Q: What does r2SCAN meta-GGA give for the (100) surface of YMn2PN in Cmcm (7.1 Å film)?
A: The work function is 3.67 eV.

Q: What does v2-sregTM give for the (001) surface plane of TaCo2B4 in Immm (6.2 Å thick film)?
A: The work function is 5.07 eV.